Computed values

HSE run on Ba₄Te₃Se in No. 221 finished: calculated smallest direct gap = 2.107 eV